First-principles data

When zinc-blende cadmium(II) telluride (ε_biax = +2% in the (111) plane) is calculated with B3LYP, the theoretical min. direct gap is 1.470 eV. As measured, unstrained CdTe (F-43m) has a band gap of 1.56 eV (0 K).
When Mg3Cd3SeTe5 [P3m1] (+3.6% biaxial strain in the (10-10) plane) is calculated with PBE0@PBE, the theoretical min. direct gap is 1.808 eV.